Computed values

Compound, Space group, Functional, Shear modulus [GPa], Young's modulus [GPa]
NiPbSr3O6, "R-3c, rhombohedral", r2SCAN, 60, 153
NiAs-type VP, -, PBEsol, 111, 279
SbAs3Te6, "P21/m, monoclinic", r2SCAN+rVV10, 17, 41
InTeS2, "R-3m, rhombohedral", r2SCAN+rVV10, 10, 29